| formula | symmetry | method | remark | maximum atomic magnetic moment μ_max [μ_B] | μ0M [T] | magnitude of the spin polarisation of the Fermi-level density of states [%] | magnetic energy difference ΔE = E_other − EFM (lowest-energy other order) [meV per magnetic atom] |
|---|---|---|---|---|---|---|---|
| Pa2HfIn4 | P4/mbm | r2SCAN meta-GGA | the magnetic order is undecided | 0.41 | 0.00 | 0.0 | -3 |